DFT results

With RPBE on rescaled r2SCAN geometries, we obtain for a free-standing 1.89 nm thick (110) film of HfSi2 (Cmcm) (32 atomic layers, both faces Si-terminated and cut 0.38 Å above the next Si layer, 300 K, current along [001]) (remark: not checked against measurements) a ballistic conductance per width of 6.01 G₀/nm, a ballistic conductance per cross-sectional area of 0.243 ×10¹⁵ S/m², a ratio to the bulk's ballistic conductance per area of 0.567 and a ratio to the bulk's conductivity (at the same constant relaxation time) of 0.289. With PBEsol + non-self-consistent spin-orbit coupling on rescaled r2SCAN geometries, we obtain for a free-standing 2.8 nm thick (001) film of Al3Zr (I4/mmm) (D023 structure, 19 atomic layers, both faces Al-terminated and cut 2.14 Å above the next Al/Zr layer, 300 K, current along [010]) (remark: not checked against measurements) a ballistic conductance per width (Fermi level shifted by -0.2 eV) of 14.5 G₀/nm, a ballistic conductance per width (Fermi level shifted by -0.1 eV) of 15.6 G₀/nm, a ballistic conductance per width (Fermi level shifted by +0.1 eV) of 17.2 G₀/nm and a ballistic conductance per width (Fermi level shifted by +0.2 eV) of 18.2 G₀/nm. With PBEsol on rescaled r2SCAN geometries, we obtain for a freestanding 1.82 nm thick membrane with (110) surface orientation, made of titanium disilicide (TiSi₂) (Cmcm) (atomic layers: 32, termination: Si on both faces, as-cut spacing to next Si layer: 0.40 Å, temperature: 300 K, transport direction: [001]) (remark: not checked against measurements) a ballistic conductance per width of 6.27 G₀/nm, a ballistic conductance per cross-sectional area of 0.268 ×10¹⁵ S/m², a ratio to the bulk's ballistic conductance per area of 0.700 and a ratio to the bulk's conductivity (at the same constant relaxation time) of 0.392. Calculations on a freestanding 0.65 nm thick membrane with (112̄0) surface orientation, made of molybdenum monophosphide (MoP) (P6̄m2) (thickness: 4 atomic layers, top-side adsorbate: ordered F at 5.6 atoms/nm², temperature: 300 K, transport direction: [11̄00]) with r²SCAN (remark: not checked against measurements; very sensitive to the Fermi level) yield a ballistic conductance per width of 1.16 G₀/nm, a ballistic conductance per cross-sectional area of 0.139 ×10¹⁵ S/m², a ratio to the bulk's ballistic conductance per area of 0.235, a ratio to the bulk's conductivity (at the same constant relaxation time) of 0.0554 and a ratio to the clean film's ballistic conductance (along the same crystal direction) of 0.454. With PBEsol on rescaled r2SCAN geometries, we obtain for a freestanding 1.82 nm thick membrane with (111) surface orientation, made of AlOs (Pm3̄m) (thickness 21 atomic layers, two Al-terminated surfaces, T = 300 K, I ∥ [12̄1]) (remark: not checked against measurements) a ballistic conductance per width (Fermi level shifted by -0.2 eV) of 21.2 G₀/nm, a ballistic conductance per width (Fermi level shifted by -0.1 eV) of 20.2 G₀/nm, a ballistic conductance per width (Fermi level shifted by +0.1 eV) of 18.8 G₀/nm and a ballistic conductance per width (Fermi level shifted by +0.2 eV) of 17.4 G₀/nm. Calculations on a freestanding 1.75 nm thick membrane with (112) surface orientation, made of niobium monophosphide (NbP) (I4₁md) (Nb-terminated upper face, dissimilar lower face, 16 atomic layers, I ∥ [111̄] at 300 K) with PBEsol on rescaled r2SCAN geometries (remark: not checked against measurements; functionals differ widely on its moments) yield a ballistic conductance per width (Fermi level shifted by -0.2 eV) of 3.43 G₀/nm, a ballistic conductance per width (Fermi level shifted by -0.1 eV) of 2.95 G₀/nm, a ballistic conductance per width (Fermi level shifted by +0.1 eV) of 3.39 G₀/nm and a ballistic conductance per width (Fermi level shifted by +0.2 eV) of 5.08 G₀/nm. Calculations on a freestanding 0.81 nm thick membrane with (112) surface orientation, made of diplatinum silicide (Pt₂Si) (I4/mmm) (conduction along [11̄0] at 300 K, 4 atomic planes thick) with PBEsol + non-self-consistent spin-orbit coupling on rescaled r2SCAN geometries (remark: not checked against measurements) yield a ballistic conductance per width (Fermi level shifted by -0.2 eV) of 4.97 G₀/nm, a ballistic conductance per width (Fermi level shifted by -0.1 eV) of 5.48 G₀/nm, a ballistic conductance per width (Fermi level shifted by +0.1 eV) of 4.87 G₀/nm and a ballistic conductance per width (Fermi level shifted by +0.2 eV) of 5.27 G₀/nm. Calculations on a freestanding 0.42 nm thick membrane with (111) surface orientation, made of osmium monosilicide (OsSi) (Pm3̄m) (thickness 5 atomic layers, two Si-terminated surfaces, T = 300 K, I ∥ [12̄1]) with PBEsol on rescaled r2SCAN geometries (remark: not checked against measurements) yield a ballistic conductance per width of 4.86 G₀/nm, a ballistic conductance per cross-sectional area of 0.888 ×10¹⁵ S/m², a ratio to the bulk's ballistic conductance per area of 1.86 and a ratio to the bulk's conductivity (at the same constant relaxation time) of 1.01. With PBEsol on rescaled r2SCAN geometries, we obtain for a freestanding 3.94 nm thick membrane with (0001) surface orientation, made of titanium (Ti) (P6₃/mmc) (conduction along [112̄0] at 300 K, 17 atomic planes thick) (remark: not checked against measurements; functionals differ widely on its moments) a ballistic conductance per width of 36.1 G₀/nm, a ballistic conductance per cross-sectional area of 0.718 ×10¹⁵ S/m², a ratio to the bulk's ballistic conductance per area of 1.10, a ratio to the bulk's conductivity (at the same constant relaxation time) of 0.947 and a share of the ballistic conductance in the majority spin channel of 50 %. With PBEsol + non-self-consistent spin-orbit coupling on rescaled r2SCAN geometries, we obtain for a freestanding 1.11 nm thick membrane with (110) surface orientation, made of tantalum(IV) carbide (TaC) (Fm3̄m) (conduction along [001] at 300 K, 7 atomic planes thick) (remark: not checked against measurements) a ballistic conductance per width (Fermi level shifted by -0.2 eV) of 10.2 G₀/nm, a ballistic conductance per width (Fermi level shifted by -0.1 eV) of 9.85 G₀/nm, a ballistic conductance per width (Fermi level shifted by +0.1 eV) of 10.5 G₀/nm and a ballistic conductance per width (Fermi level shifted by +0.2 eV) of 10.7 G₀/nm. With RPBE on rescaled r2SCAN geometries, we obtain for a freestanding 1.28 nm thick membrane with (100) surface orientation, made of nickel monosilicide (NiSi) (Pnma) (20 atomic planes, both sides ending in Si 0.87 Å above the adjacent Ni plane as cut, ordered N overlayer adsorbed on the upper side at 5.4 atoms nm⁻², current in the [010] direction at 300 K) (remark: not checked against measurements; partly reconstructed from the ideal cut; functionals differ widely on its moments) a ballistic conductance per width (Fermi level shifted by -0.2 eV) of 8.76 G₀/nm, a ballistic conductance per width (Fermi level shifted by -0.1 eV) of 8.55 G₀/nm, a ballistic conductance per width (Fermi level shifted by +0.1 eV) of 8.96 G₀/nm and a ballistic conductance per width (Fermi level shifted by +0.2 eV) of 8.81 G₀/nm. Calculations on a freestanding 1.88 nm thick membrane with (001) surface orientation, made of iridium monosilicide (IrSi) (Pnma) (24-atomic-layer slab, both surfaces Si-terminated, unrelaxed spacing of 0.89 Å to the subsurface Ir layer, T = 300 K, transport along [010]) with PBEsol on rescaled r2SCAN geometries (remark: not checked against measurements) yield a ballistic conductance per width of 15.8 G₀/nm, a ballistic conductance per cross-sectional area of 0.651 ×10¹⁵ S/m², a ratio to the bulk's ballistic conductance per area of 0.939 and a ratio to the bulk's conductivity (at the same constant relaxation time) of 0.772. Calculations on a freestanding 0.72 nm thick membrane with (0001) surface orientation, made of tantalum(III) nitride (TaN) (P6̄m2) (5-atomic-layer slab, Ta termination on both surfaces, ordered H overlayer adsorbed on the upper one at a coverage of 6.7 atoms/nm², 300 K, current ∥ [11̄00]) with PBEsol on rescaled r2SCAN geometries (remark: not checked against measurements; functionals differ widely on its moments) yield a ballistic conductance per width (Fermi level shifted by -0.2 eV) of 6.24 G₀/nm, a ballistic conductance per width (Fermi level shifted by -0.1 eV) of 5.53 G₀/nm, a ballistic conductance per width (Fermi level shifted by +0.1 eV) of 4.28 G₀/nm and a ballistic conductance per width (Fermi level shifted by +0.2 eV) of 3.83 G₀/nm. Calculations on a freestanding 0.2 nm thick membrane with (010) surface orientation, made of Ru₂Si (Pnma) (1-atomic-layer slab, [001] transport direction, 300 K) with PBEsol on rescaled r2SCAN geometries (remark: not checked against measurements) yield a ballistic conductance per width (Fermi level shifted by -0.2 eV) of 2.22 G₀/nm, a ballistic conductance per width (Fermi level shifted by -0.1 eV) of 2.32 G₀/nm, a ballistic conductance per width (Fermi level shifted by +0.1 eV) of 1.30 G₀/nm and a ballistic conductance per width (Fermi level shifted by +0.2 eV) of 2.04 G₀/nm. Calculations on a freestanding 1.84 nm thick membrane with (110) surface orientation, made of nickel (Ni) (Fm3̄m) (conduction along [11̄0] at 300 K, 15 atomic planes thick) with RPBE on rescaled PBEsol geometries (remark: not checked against measurements) yield a ballistic conductance per width of 35.6 G₀/nm, a ballistic conductance per cross-sectional area of 1.47 ×10¹⁵ S/m², a ratio to the bulk's ballistic conductance per area of 0.841, a ratio to the bulk's conductivity (at the same constant relaxation time) of 0.832 and a share of the ballistic conductance in the majority spin channel of 33 %. With PBEsol on rescaled r2SCAN geometries, we obtain for a freestanding 1.12 nm thick membrane with (110) surface orientation, made of wolfram (W) (Im3̄m) (thickness: 5 atomic layers, top-side adsorbate: ordered H at 7 atoms/nm², temperature: 300 K, transport direction: [001]) (remark: not checked against measurements) a ballistic conductance per width of 15.6 G₀/nm, a ballistic conductance per cross-sectional area of 1.08 ×10¹⁵ S/m², a ratio to the bulk's ballistic conductance per area of 1.09, a ratio to the bulk's conductivity (at the same constant relaxation time) of 0.785 and a ratio to the clean film's ballistic conductance (along the same crystal direction) of 0.842. Calculations on a free-standing 1.17 nm thick (10-10) film of Pd2Al3 (P-3m1) (10 atomic layers, both faces Al-terminated, 300 K, current along [1-210]) with PBEsol on rescaled r2SCAN geometries (remark: not checked against measurements) yield a ballistic conductance per width (Fermi level shifted by -0.2 eV) of 7.08 G₀/nm, a ballistic conductance per width (Fermi level shifted by -0.1 eV) of 7.26 G₀/nm, a ballistic conductance per width (Fermi level shifted by +0.1 eV) of 6.95 G₀/nm and a ballistic conductance per width (Fermi level shifted by +0.2 eV) of 8.13 G₀/nm. With r²SCAN, we obtain for a free-standing 3.04 nm thick (111) film of ZrN (Fm-3m) (23 atomic layers, both faces Zr-terminated, 300 K, current along [10-1]) (remark: not checked against measurements; magnetic here, unlike the bulk, perhaps spuriously; functionals differ widely on its moments) a ballistic conductance per width (Fermi level shifted by -0.2 eV) of 20.5 G₀/nm, a ballistic conductance per width (Fermi level shifted by -0.1 eV) of 22.5 G₀/nm, a ballistic conductance per width (Fermi level shifted by +0.1 eV) of 24.5 G₀/nm and a ballistic conductance per width (Fermi level shifted by +0.2 eV) of 26.2 G₀/nm. Calculations on a freestanding 0.65 nm thick membrane with (0001) surface orientation, made of osmium (Os) (P6₃/mmc) (thickness: 3 atomic layers, top-side adsorbate: ordered O at 7.7 atoms/nm², temperature: 300 K, transport direction: [112̄0]) with r²SCAN (remark: not checked against measurements) yield a ballistic conductance per width of 7.53 G₀/nm, a ballistic conductance per cross-sectional area of 0.901 ×10¹⁵ S/m², a ratio to the bulk's ballistic conductance per area of 0.767, a ratio to the bulk's conductivity (at the same constant relaxation time) of 0.446 and a ratio to the clean film's ballistic conductance (along the same crystal direction) of 0.609. Calculations on a freestanding 0.57 nm thick membrane with (001) surface orientation, made of tantalum monophosphide (TaP) (I4₁md) (thickness: 4 atomic layers, termination: asymmetric (Ta on top), top-side adsorbate: ordered Cl at 9 atoms/nm², temperature: 300 K, transport axis: in-plane <100> with the lower conductance) with PBEsol + non-self-consistent spin-orbit coupling on rescaled r2SCAN geometries (remark: not checked against measurements) yield a ballistic conductance per width of 3.04 G₀/nm, a ballistic conductance per cross-sectional area of 0.415 ×10¹⁵ S/m², a ratio to the bulk's ballistic conductance per area of 11.6 and a ratio to the bulk's conductivity (at the same constant relaxation time) of 7.74. Calculations on a freestanding 1.09 nm thick membrane with (111) surface orientation, made of triniobium aluminide (Nb₃Al) (Pm3̄n) (thickness 15 atomic layers, two Al-terminated surfaces, T = 300 K, I ∥ [12̄1]) with RPBE on rescaled r2SCAN geometries (remark: not checked against measurements) yield a ballistic conductance per width (Fermi level shifted by -0.2 eV) of 3.75 G₀/nm, a ballistic conductance per width (Fermi level shifted by -0.1 eV) of 3.48 G₀/nm, a ballistic conductance per width (Fermi level shifted by +0.1 eV) of 2.86 G₀/nm and a ballistic conductance per width (Fermi level shifted by +0.2 eV) of 2.68 G₀/nm. Calculations on a freestanding 2.95 nm thick membrane with (110) surface orientation, made of tungsten silicide (WSi₂) (I4/mmm) (conduction along [11̄1̄] at 300 K, 13 atomic planes thick) with r²SCAN (remark: not checked against measurements) yield a ballistic conductance per width (Fermi level shifted by -0.2 eV) of 10.6 G₀/nm, a ballistic conductance per width (Fermi level shifted by -0.1 eV) of 8.82 G₀/nm, a ballistic conductance per width (Fermi level shifted by +0.1 eV) of 8.81 G₀/nm and a ballistic conductance per width (Fermi level shifted by +0.2 eV) of 8.96 G₀/nm. Calculations on a free-standing 1.18 nm thick (111) film of Mo (Im-3m) (13 atomic layers, with 5.8 H atoms/nm² adsorbed in an ordered layer on the top face, 300 K, current along [1-21]) with RPBE on rescaled r2SCAN geometries (remark: not checked against measurements) yield a ballistic conductance per width (Fermi level shifted by -0.2 eV) of 6.93 G₀/nm, a ballistic conductance per width (Fermi level shifted by -0.1 eV) of 6.60 G₀/nm, a ballistic conductance per width (Fermi level shifted by +0.1 eV) of 7.23 G₀/nm and a ballistic conductance per width (Fermi level shifted by +0.2 eV) of 5.69 G₀/nm. With PBEsol on rescaled r2SCAN geometries, we obtain for a freestanding 1.13 nm thick membrane with (110) surface orientation, made of cobalt disilicide (CoSi₂) (Fm3̄m) (thickness: 6 atomic layers, top-side adsorbate: ordered N at 5 atoms/nm², temperature: 300 K, transport direction: [001]) (remark: not checked against measurements) a ballistic conductance per width of 5.99 G₀/nm, a ballistic conductance per cross-sectional area of 0.412 ×10¹⁵ S/m², a ratio to the bulk's ballistic conductance per area of 0.511, a ratio to the bulk's conductivity (at the same constant relaxation time) of 0.219 and a ratio to the clean film's ballistic conductance (along the same crystal direction) of 1.07. Calculations on a free-standing 0.52 nm thick (010) film of PdSi (Pnma) (3 atomic layers, 300 K, current along [001]) with PBEsol + non-self-consistent spin-orbit coupling on rescaled r2SCAN geometries (remark: not checked against measurements) yield a ballistic conductance per width of 3.39 G₀/nm, a ballistic conductance per cross-sectional area of 0.510 ×10¹⁵ S/m², a ratio to the bulk's ballistic conductance per area of 1.10 and a ratio to the bulk's conductivity (at the same constant relaxation time) of 0.746. Calculations on a freestanding 1.75 nm thick membrane with (110) surface orientation, made of hafnium(III) nitride (HfN) (Fm3̄m) (conduction along [001] at 300 K, 11 atomic planes thick) with RPBE on rescaled r2SCAN geometries (remark: not checked against measurements) yield a ballistic conductance per width of 18.8 G₀/nm, a ballistic conductance per cross-sectional area of 0.823 ×10¹⁵ S/m², a ratio to the bulk's ballistic conductance per area of 0.789, a ratio to the bulk's conductivity (at the same constant relaxation time) of 0.655 and a share of the ballistic conductance in the majority spin channel of 51 %. With PBEsol on rescaled r2SCAN geometries, we obtain for a freestanding 0.42 nm thick membrane with (110) surface orientation, made of platinum dialuminide (PtAl₂) (Fm3̄m) (conduction along [11̄0] at 300 K, 2 atomic planes thick) (remark: not checked against measurements) a ballistic conductance per width of 5.76 G₀/nm, a ballistic conductance per cross-sectional area of 1.07 ×10¹⁵ S/m², a ratio to the bulk's ballistic conductance per area of 1.20 and a ratio to the bulk's conductivity (at the same constant relaxation time) of 0.821. Calculations on a freestanding 0.21 nm thick membrane with (100) surface orientation, made of ditungsten nitride (W₂N) (I4₁/amd) (1-atomic-layer slab, [010] transport direction, 300 K) with PBEsol on rescaled r2SCAN geometries (remark: not checked against measurements) yield a ballistic conductance per width (Fermi level shifted by -0.2 eV) of 2.39 G₀/nm, a ballistic conductance per width (Fermi level shifted by -0.1 eV) of 2.19 G₀/nm, a ballistic conductance per width (Fermi level shifted by +0.1 eV) of 2.54 G₀/nm and a ballistic conductance per width (Fermi level shifted by +0.2 eV) of 2.01 G₀/nm. Calculations on a freestanding 3.11 nm thick membrane with (110) surface orientation, made of copper dialuminide (CuAl₂) (I4/mcm) (29 atomic layers, Al termination on both faces, as-cut d12 = 1.35 Å to the subsurface Al layer, ordered O overlayer on the top face, coverage 4.9 atoms nm⁻², T = 300 K, I ∥ [11̄1̄]) with r²SCAN (remark: not checked against measurements) yield a ballistic conductance per width of 23.9 G₀/nm, a ballistic conductance per cross-sectional area of 0.596 ×10¹⁵ S/m², a ratio to the bulk's ballistic conductance per area of 0.624, a ratio to the bulk's conductivity (at the same constant relaxation time) of 0.446 and a ratio to the clean film's ballistic conductance (along the same crystal direction) of 0.756. With PBEsol + non-self-consistent spin-orbit coupling on rescaled r2SCAN geometries, we obtain for a freestanding 1.68 nm thick membrane with (101̄0) surface orientation, made of dipalladium silicide (Pd₂Si) (P6̄2m) (21-atomic-layer slab, both surfaces Pd-terminated, unrelaxed spacing of 0.34 Å to the subsurface Si layer, T = 300 K, transport along [0001]) (remark: not checked against measurements) a ballistic conductance per width of 6.67 G₀/nm, a ballistic conductance per cross-sectional area of 0.309 ×10¹⁵ S/m², a ratio to the bulk's ballistic conductance per area of 0.651 and a ratio to the bulk's conductivity (at the same constant relaxation time) of 0.477. Calculations on a freestanding 1.69 nm thick membrane with (110) surface orientation, made of ScAl₂ (Fd3̄m) (thickness 13 atomic layers, two Al-terminated surfaces, T = 300 K, I ∥ [11̄0]) with PBEsol on rescaled r2SCAN geometries (remark: not checked against measurements) yield a ballistic conductance per width (Fermi level shifted by -0.2 eV) of 11.6 G₀/nm, a ballistic conductance per width (Fermi level shifted by -0.1 eV) of 10.7 G₀/nm, a ballistic conductance per width (Fermi level shifted by +0.1 eV) of 9.00 G₀/nm and a ballistic conductance per width (Fermi level shifted by +0.2 eV) of 8.32 G₀/nm. Calculations on a freestanding 3.07 nm thick membrane with (111) surface orientation, made of scandium trialuminide (Al₃Sc) (Pm3̄m) (thickness: 13 atomic layers, top-side adsorbate: ordered F at 3.5 atoms/nm², temperature: 300 K, transport direction: [12̄1]) with PBEsol on rescaled r2SCAN geometries (remark: not checked against measurements) yield a ballistic conductance per width of 13.9 G₀/nm, a ballistic conductance per cross-sectional area of 0.353 ×10¹⁵ S/m², a ratio to the bulk's ballistic conductance per area of 0.623, a ratio to the bulk's conductivity (at the same constant relaxation time) of 0.399 and a ratio to the clean film's ballistic conductance (along the same crystal direction) of 0.955.